We ran optB86b-vdW on 4-layer WSe₂ with AbA CaC AcA CbC stacking (stacking listed bottom to top, anions in uppercase) (remark: not checked against measurements) and found that its mean on-site electrostatic potential of layer 2 with respect to that of layer 1 (layers labeled from the bottom) is 57.5 mV, its mean on-site electrostatic potential of layer 3 with respect to that of layer 2 (layers labeled from the bottom) is 0.0 mV and its mean on-site electrostatic potential of layer 4 with respect to that of layer 3 (layers labeled from the bottom) is -57.5 mV. We ran rev-vdW-DF2 with spin-orbit coupling on a 3-layer stack of BN in Ab Ca Ac stacking (stacking listed bottom to top, anions in uppercase) (remark: not checked against measurements) and found that its mean on-site electrostatic potential of layer 2 with respect to that of layer 1 (layers labeled from the bottom) is -106.3 mV and its mean on-site electrostatic potential of layer 3 with respect to that of layer 2 (layers labeled from the bottom) is -29.1 mV. We ran rev-vdW-DF2 on multilayer MoS₂ (layers: 5, stacking: AbA BaB AcA CbC BcB) (stacking listed bottom to top, anions in uppercase) (remark: not checked against measurements) and found that its mean on-site electrostatic potential of layer 2 with respect to that of layer 1 (layers labeled from the bottom) is 9.0 mV, its mean on-site electrostatic potential of layer 3 with respect to that of layer 2 (layers labeled from the bottom) is -61.7 mV, its mean on-site electrostatic potential of layer 4 with respect to that of layer 3 (layers labeled from the bottom) is -63.5 mV and its mean on-site electrostatic potential of layer 5 with respect to that of layer 4 (layers labeled from the bottom) is -10.3 mV. We ran optB86b-vdW on 4L-WS₂ with the stacking sequence AbA-CaC-AbA-BaB (stacking listed bottom to top, anions in uppercase) (remark: not checked against measurements) and found that its mean on-site electrostatic potential of layer 2 with respect to that of layer 1 (layers labeled from the bottom) is 64.0 mV, its mean on-site electrostatic potential of layer 3 with respect to that of layer 2 (layers labeled from the bottom) is -57.5 mV and its mean on-site electrostatic potential of layer 4 with respect to that of layer 3 (layers labeled from the bottom) is -7.9 mV.